Computed values

| crystal | symmetry | system | method | remark | result |
|---|---|---|---|---|---|
| AgZnCdAlS4 | I-4, no. 82 | - | r²SCAN-L | doubtful | hole mass (harmonic mean over directions) 0.728 m_e |
| Li2TlCl3 | - | (010) film, about 8 Å thick (on the ordered crystal's own axes), with Cs for the outermost Tl | DFT-LDA | - | ionization energy 6.0 eV |